Computed values

formula; space group; case; method; remark; result
Nb₂NiSe₅; Cmcm; -; r2SCAN+rVV10; -; volume 22.1 Å³ per atom
P₂S₆Zn; C2/c; -; r2SCAN with HSE06 band edges; -; "p type limit above valence band 0.47 eV; n type limit below conduction band 1.31 eV"
HgCd2Te2Se; Cmc21; Hg vacancy; r2SCAN+rVV10 with HSE06 band edges; -; "zero phonon line (hole capture at charge -1) 0.58 eV; relaxation energy (hole capture at charge -1) 0.19 eV; mean phonon energy (hole capture at charge -1) 3 meV; lower bound on the Huang Rhys factor (hole capture at charge -1) 61.2; classical barrier to nonradiative capture (hole capture at charge -1) 0.20 eV; emission peak if radiative (hole capture at charge -1) 0.39 eV"
HZO; Pc; strontium-strontium pair (Sr_Hf–Sr_Hf), chemically ordered alloy; DFT-HSE06; the host may rearrange around Sr_Hf–Sr_Hf(0); binding energy (positive if they attract) (Sr_Hf(0) + Sr_Hf(0) → Sr_Hf–Sr_Hf(0)) 0.72 eV
Ga₄Ru₄Sr₃(110) surface; I4̄3m; outermost layer Ga, subsurface 2 Sr; DFT-r2SCAN; -; work function 3.28 eV
Na2Mg(CO3)2; R-3; (0001) surface, ending in Na over CO3; DFT-r2SCAN; -; "filled surface states above valence top 0.17 eV; tensile surface stress averaged over directions -1.4 N/m"
barium nonahydridorhenate(101̄0) surface; P6₃/mmc; outermost layer H, subsurface 4 H, Re and 2 H; DFT-r2SCAN; -; "filled surface states above valence top 0.38 eV; tensile surface stress averaged over directions -0.1 N/m"
SiSe2; I-42d; Si on Se's site; r2SCAN+rVV10 with HSE06 band edges; -; "transition level above valence band (+2/+1) 0.42 eV; transition level below conduction band (+2/+1) 2.85 eV; transition level above valence band (+1/0) 0.85 eV; transition level below conduction band (+1/0) 2.42 eV; transition level above valence band (0/-1) 1.77 eV; transition level below conduction band (0/-1) 1.51 eV"
CdSe₂Zn; P4̄m2; substitutional fluorine on the selenium site; r2SCAN+rVV10 with HSE06 band edges; -; "zero phonon line (hole capture at charge -1) 1.23 eV; relaxation energy (hole capture at charge -1) 0.53 eV; mean phonon energy (hole capture at charge -1) 18 meV; lower bound on the Huang Rhys factor (hole capture at charge -1) 28.5; classical barrier to nonradiative capture (hole capture at charge -1) 0.23 eV; emission peak if radiative (hole capture at charge -1) 0.70 eV"
Al₅C₃N(112̄0) surface; P6₃mc; outermost layer Al₅C₃N, subsurface Al₅C₃N, from the bulk band edges; DFT-r2SCAN; -; ionization potential 4.38 eV
bulk 2H-molybdenum disulfide; -; vacancy-mediated oxygen diffusion on the sulfur sublattice, net charge 0; DFT-r2SCAN; "At the highest saddle the closed shell isn't the lowest electronic state; If the spin changes on the way, to 2 unpaired electrons, the barrier in r2SCAN could be as low as 2.74 eV; If the spin changes on the way, to 2 unpaired electrons, the barrier in HSE06 could be as low as 2.54 eV; this method missed its lab check"; migration barrier (within the (0 0 1) plane) 2.96 eV
lanthanum oxyorthosilicate; C2/c; substitutional nitrogen on the oxygen site, 8f site at (0.2, 0.44, 0.43); r2SCAN with HSE06 band edges; -; emission width at 300 K (electron capture at charge 0) 0.70 eV
BeP₄Si₂Zn; I4̄; substitutional aluminum on the beryllium site, defect formation energy minimized over growth conditions; r2SCAN with HSE06 band edges; -; "formation energy with Fermi level at valence band top (charge +1) -1.02 eV; formation energy with Fermi level at valence band top (charge 0) 0.90 eV"
CdGeSr(001) surface; Pnma; outermost layer Sr, subsurface Ge; DFT-r2SCAN; -; outer atoms move out from slab middle (Sr) 0.01 Å
IGZO; P2/m; nitrogen-tungsten pair (N_O–W_In), chemically ordered alloy; DFT-HSE06; "N_O–W_In(+5) is lower with its parts further apart; the host may rearrange around N_O–W_In(+5); N_O–W_In(+5) may not be converged"; "metastable transition level above valence band (+6/+5) 0.02 eV; metastable transition level below conduction band (+6/+5) 2.96 eV; metastable transition level above valence band (+5/+4) 0.48 eV; metastable transition level below conduction band (+5/+4) 2.50 eV"
tricalcium tungstate; R3̄; missing calcium atom, defect formation energy minimized over growth conditions; r2SCAN with HSE06 band edges; -; formation energy with Fermi level in mid gap 2.00 eV
strontium pyroborate(100) surface; P2₁/c; outermost layer O, subsurface Sr and O; DFT-r2SCAN; -; "filled surface states above valence top 0.13 eV; tensile surface stress averaged over directions -0.6 N/m"
AlRu₂Sc(001) surface; P4/mmm; outermost layer ScAl, subsurface 2 Ru and, on the other side, outermost layer 2 Ru, subsurface ScAl; DFT-r2SCAN; -; "mean surface energy 2.24 J/m²; mean tensile surface stress averaged over directions -0.2 N/m"
TbAg2In; Fm-3m; (100) surface, ending in half a plane of Ag over TbIn; DFT-r2SCAN; -; work function 3.95 eV
GeTi₅(010) surface; Cmmm; outermost layer TiGe, subsurface Ti; DFT-r2SCAN; -; work function 3.75 eV
C₂NbZr(101̄1) surface; R3̄m; outermost layer Zr, subsurface C and, on the other side, outermost layer C, subsurface Nb; DFT-r2SCAN; -; "mean surface energy 3.16 J/m²; mean tensile surface stress averaged over directions 0.5 N/m"
As₂Cu₅O₁₀(110) surface; P1̄; outermost layer CuO, subsurface O, from the bulk band edges; DFT-r2SCAN; -; ionization potential 6.25 eV
Bi₆CaO₂₀V₄; P1̄; antisite calcium on the bismuth sublattice, Wyckoff position 2i (0.42, 0.79, 0.07); DFT-HSE06; -; "transition level above valence band (+1/-1) 0.37 eV; transition level below conduction band (+1/-1) 3.61 eV"
BiSiTe₃(101̄3) surface; P3̄1m; outermost layer Te, subsurface Te, a half layer of Si₂Te₂, Bi, Te and Te; r2SCAN+rVV10; -; outer atoms move out from slab middle (Te) -0.07 Å
Al₆Fe₅Mn(132) surface; Cmmm; outermost layer Al6Fe5Mn, subsurface Al6Fe5Mn; DFT-r2SCAN; -; surface energy 1.67 J/m²
Mg5TeSe4; I-4m2; Mg migration by the vacancy mechanism, charge: 2, path: the easiest; HSE06 on a learned potential's paths; -; migration barrier 0.41 eV
Cd₃Tm(010) surface; Cmcm; outermost layer 2 Cd, subsurface Tm; DFT-r2SCAN; -; surface energy 0.98 J/m²
La₂PdZn₃; Pmm2; neutral missing zinc atom, Wyckoff 1d, x = 0.5, y = 0.5, z = 0.15, zinc-rich growth conditions; DFT-r2SCAN; -; defect formation energy 0.99 eV
zinc blende silicon carbide; -; boron-vacancy pair (B_Si–v_Si); DFT-r2SCAN; "B_Si–v_Si(+1) can rearrange into a lower defect; B_Si–v_Si(0) can rearrange into a lower defect; B_Si–v_Si can rearrange into a lower defect; at or just beyond a band edge in HSE06"; transition level above valence band (+1/0) -0.16 eV
In₆IrSr(001) surface; Pmma; outermost layer a half layer of In, subsurface In; DFT-r2SCAN; -; outer atoms move out from slab middle (In) 0.07 Å
InSbSe; Cm; substitutional arsenic on the selenium site, crystallographic site 2a located at 0.42, 0, 0.74; DFT-HSE06; further charges may be stable; "transition level above valence band (+1/-1) 0.32 eV; transition level below conduction band (+1/-1) 1.19 eV"
Ga7AlP8; F-43m; self-trapped electron; DFT-r2SCAN; no self-trapped carrier was found; trapping energy 0.00 eV